Calculated properties

monoclinic HfO2 (space group P21/c), N on O's site, threefold O site, charge +4, 1 unpaired electron, N relaxed off the site, like an interstitial beside a vacancy, no free-carrier scattering, 1e20 defects/cm³, averaged over directions
functional: HSE06 (partly with r2SCAN force constants) + T-matrix and Boltzmann transport
remark: the same calculation in r2SCAN missed its lab check on dopants that give free carriers; leaves out scattering by the defect's spin or reorientation; the host's anharmonic force constants fit less well than usual
lattice thermal conductivity at room temperature with defect scattering from the mass difference only: 13.1 W m⁻¹ K⁻¹